Simulation summary

Task: estimate the N12 result for In2B2PSb3 (space group P-4m2) (remark: without LO-TO splitting).
Answer: highest phonon wavenumber at q = 0 (without LO–TO splitting) 532 cm⁻¹

Task: estimate the SevenNet-0 (machine-learned potential) result for InGa5N3As3 (space group Pmm2) (remark: without LO-TO splitting).
Answer: highest phonon wavenumber at q = 0 (without LO–TO splitting) 395 cm⁻¹

Q: What does PET-OMat-S+D3(BJ) (machine-learned potential) give for LiScSeTe (space group R3m) (remark: without LO-TO splitting)?
A: The highest phonon wavenumber at q = 0 (without LO–TO splitting) is 375 cm⁻¹.

Task: estimate the GGA-PBEsol result for ZrPdCuIn (space group F-43m) (remark: without LO-TO splitting).
Answer: highest phonon wavenumber at q = 0 (without LO–TO splitting) 181 cm⁻¹

Q: What does SevenNet-0 (machine-learned potential) give for Ru2Co3Ni2 (space group R3m) (remark: not the ground state; without LO-TO splitting)?
A: The highest phonon wavenumber at q = 0 (without LO–TO splitting) is 313 cm⁻¹.

Q: What does Stillinger-Weber (force field) give for Cd2Hg3ZnS6 (space group Cm) (remark: without LO-TO splitting)?
A: The highest phonon wavenumber at q = 0 (without LO–TO splitting) is 418 cm⁻¹.

Task: estimate the PET-OMat-S (machine-learned potential) result for Co5PtCu (space group I4mm) (remark: without LO-TO splitting).
Answer: highest phonon wavenumber at q = 0 (without LO–TO splitting) 261 cm⁻¹

Task: estimate the GAM result for BaPbCl4 (space group P4/mmm) (remark: without LO-TO splitting).
Answer: highest phonon wavenumber at q = 0 (without LO–TO splitting) 193 cm⁻¹

Q: What does MACE-MPA-0 (machine-learned potential) give for Co8Ga (space group I4/mmm) (remark: without LO-TO splitting)?
A: The highest phonon wavenumber at q = 0 (without LO–TO splitting) is 230 cm⁻¹.

Q: What does r²SCAN give for Au3PSe4 (space group Pmn21) (remark: without LO-TO splitting)?
A: The highest phonon wavenumber at q = 0 (without LO–TO splitting) is 391 cm⁻¹.

Q: What does GGA-PBEsol give for cubic sodium selenoantimonate (remark: without LO-TO splitting)?
A: The highest phonon wavenumber at q = 0 (without LO–TO splitting) is 248 cm⁻¹.

Q: What does PET-MAD-S 1.6 (machine-learned potential) give for BaHg2P2 (space group P-3m1) (remark: without LO-TO splitting)?
A: The highest phonon wavenumber at q = 0 (without LO–TO splitting) is 210 cm⁻¹.

Q: What does PET-OMAD-S (machine-learned potential) give for Cu2HgSiSeTe3 (space group P1) (remark: without LO-TO splitting)?
A: The highest phonon wavenumber at q = 0 (without LO–TO splitting) is 347 cm⁻¹.

Task: estimate the DFT-LDA result for Au3Sn (space group Fm-3m) (remark: without LO-TO splitting).
Answer: highest phonon wavenumber at q = 0 (without LO–TO splitting) 130 cm⁻¹

Task: estimate the MACE-MPA-0 (machine-learned potential) result for BaSr2Zn3O6 (space group C2) (remark: without LO-TO splitting).
Answer: highest phonon wavenumber at q = 0 (without LO–TO splitting) 560 cm⁻¹

Q: What does PET-OMAD-S (machine-learned potential) give for Zr6GeSi (space group P-6m2) (remark: without LO-TO splitting)?
A: The highest phonon wavenumber at q = 0 (without LO–TO splitting) is 287 cm⁻¹.